Computed values

Compound, Space group, Functional, Result
YCo2Al, Pmma, DFT (r2SCAN), modulus of rigidity 50 GPa; elastic modulus (E) 128 GPa
Y2HfS5(001) surface, Pnma, DFT (r2SCAN), specific surface energy 0.5 J/m^2
ThV26(100) surface, Im-3m, DFT (r2SCAN), specific surface energy 2.3 J/m^2
Cs2S4O13, C2/c, hybrid DFT (HSE06), theoretical smallest direct gap 6.94 eV